Within hybrid DFT (HSE06), Se-site Br in beta-germanium diselenide (P21/c) (site 4e at 0.23 0.12 0.9) (remark: further charges may be stable) is found to have a (+1/-1) thermodynamic transition level above the valence band edge of 1.50 eV and a (+1/-1) thermodynamic transition level below the conduction band edge of 1.02 eV.

Within hybrid DFT (HSE06), the (0001) surface of FeLaN2 (P3121) (top layer a half layer of La, then N, from the bulk band edges) is found to have an electron affinity of 1.55 eV.